Calculated properties

euclase (BeAlSiO₄(OH))
functional: DFT (r2SCAN)
electronic permittivity: 2.74

YIG garnet, lattice parameters and atomic positions from r2SCAN+U
functional: r²SCAN+U with independent particles and HSE06's gap
electronic permittivity: 4.38
experiment: electronic permittivity = 5 (garnet, approximate value)

inverse spinel magnesium ferrite (space group Imma)
functional: PBE+U
electronic permittivity: 6.01

spinel sodium molybdate
functional: revPBE+D3
electronic permittivity: 2.87

rock-salt LiBr (space group Fm-3m)
functional: r²SCANh
electronic permittivity: 3.17
experiment: electronic permittivity = 3.2 (square of refractive index)

double perovskite barium zinc tungstate
functional: revPBE+D3
electronic permittivity: 4.89

zabuyelite (Li2CO3) (space group C2/c)
functional: r²SCAN0
electronic permittivity: 2.25

h-yttrium indium oxide
functional: HSEsol
electronic permittivity: 3.82

beta-Bi₂Mo₂O₉
functional: HSEsol
electronic permittivity: 4.72

NiTa₂O₆ (nickel tantalate) (space group P4₂/mnm)
functional: DFT (LDA)
electronic permittivity: 8.00

LiFePO₄ (lithium iron phosphate) (space group Pnma), lattice parameters and atomic positions from r2SCAN+D3
functional: hybrid DFT (HSE06)
remark: on the structure from r²SCAN+D3
electronic permittivity: 2.92

Li2TiGeO5 (space group P4/nmm), on the r2SCAN+rVV10 structure
functional: DFT (r2SCAN)
electronic permittivity: 3.52

geikielite (MgTiO3) (space group R-3), on the r2SCAN+D4 structure
functional: DFT (r2SCAN)
electronic permittivity: 4.38

Ag2Mo2O7 (space group P-1)
functional: r²SCAN+D3
electronic permittivity: 5.63

double perovskite Ca₂InNbO₆
functional: HSEsol
electronic permittivity: 4.14

CdCl2-type NiCl2 (space group R-3m)
functional: PBEsol+U
remark: on the crystal relaxed again in that, with a U of 6.2 eV on Ni; relaxed again to a c axis 9% longer than its ground state's
electronic permittivity: 3.55